DFT results

1. MnCuInAl (space group P4mm), (110) surface, 6.3 Å film: DFT-PBE (remark: doubtful) spin polarisation near the Fermi level -46.17 %
2. CsCl-type iron rhodium, (110)-oriented surface, film 12.8 angstroms in thickness: DFT-PBE spin polarisation near the Fermi level -73.03 %, largest spin moment on one atom 3.285 μB
3. CeSn3, slab cut parallel to the (111) plane, ~8 Å thick, outermost Ce replaced by Y: DFT-PBE spin polarisation near the Fermi level 49.40 %, largest spin moment on one atom 0.862 μB
4. CeRu2Si2 (space group I4/mmm): DFT-PBEsol spin polarisation near the Fermi level 19.26 %, largest spin moment on one atom 0.245 μB
5. CaMnSi (space group P4/nmm), (100)-oriented surface, film 3.9 angstroms in thickness: DFT-PBEsol (remark: doubtful) spin polarisation near the Fermi level -27.52 %
6. TiVS4 (space group P2/m): PBE+D3(BJ) (remark: doubtful) spin polarisation near the Fermi level 25.53 %, largest spin moment on one atom 0.426 μB
7. manganese bismuthide (MnBi) (space group P63/mmc), (10-10)-oriented surface, film 3.7 angstroms in thickness: DFT-r2SCAN (remark: doubtful) spin polarisation near the Fermi level -51.09 %
8. BaMn2Sb2 (space group I4/mmm), (101)-oriented surface, film 8.4 angstroms in thickness: DFT-PBEsol (remark: not the ground state) spin polarisation near the Fermi level -0.23 %, largest spin moment on one atom 2.527 μB
9. L12 Ni3Fe (space group Pm-3m), (111) surface, 6.0 Å film: DFT-PBEsol (remark: doubtful) spin polarisation near the Fermi level -54.42 %
10. FeNi2 (space group I4/mmm), (110)-oriented surface, film 8.9 angstroms in thickness: DFT-PBE (remark: doubtful) spin polarisation near the Fermi level -69.82 %
11. Mn8Ru4SiGe3 (space group P-43m): vdW-DF (remark: doubtful: the average over energy may be far from the value at the Fermi level itself, and can even change the other way) spin polarisation near the Fermi level 79.27 %
12. CoFe (space group Cmmm), (100) surface, 8.3 Å film: DFT-PBEsol spin polarisation near the Fermi level -70.31 %, largest spin moment on one atom 2.861 μB